Calculated properties

compound	space group	system	method	result
Sr2FeCuO6	Fm-3m, No. 225	-	PET-OMat-S (machine-learned potential)	longitudinal acoustic velocity (polycrystalline average) 6.170 km/s; polycrystalline shear wave velocity 3.478 km/s; Debye temperature from elastic wave velocities 505.4 K
Zn6SeS2Te3	P31m, No. 157	-1.6% biaxial strain in the (0001) plane	PET-OMat-S (machine-learned potential)	ΔE vs. the undeformed cell 4.498 meV atom⁻¹; ⟨σ∥⟩ (tension positive) -1.813 GPa